Simulation summary

When the reaction Mo(CO)5* + H2 → Mo(CO)4(H2)* + CO on amorphous Ta2O5 (OH density 4.7 nm⁻²) bearing the surface product of Mo(CO)6 → Mo(CO)5* + CO (slab cell with a surface area of 1.27 nm²) is calculated with r2SCAN+rVV10 (remark: not checked against measurements; one patch of a glass that a learned potential made; the adsorbed and transition states count from slightly different forms of the surface; the ligand could probably leave far faster unaided; the reference surface relaxed to a lower form; the saddle may be that of another motion; the slab has a lower form), the reaction barrier from the adsorbed state is 1.07 eV.
We ran rev-vdW-DF2 on r2SCAN+rVV10 geometries on the reaction La-O + H2O → La-OH + H-O of one molecule with one La-O bond in vitreous LaAlO3 (one site picked for a low TS, d(La–O) = 2.5 Å, CN(attacked La) = 6 O, CN(leaving O) = 1 Al + 3 La, angles to the bond at O = 91°, 111°, 141°) (remark: barely checked against measurements; a learned potential made the glass; other bonds change too; probably about 0.2 eV too low, to judge by coupled cluster on molecules; the search is unsure in glasses with a metal; next to no barrier is left with zero-point energy; the attacked bond doesn't fully break) and found that its barrier to reaction from the molecule's energetically most favourable state beside the bond is 0.03 eV.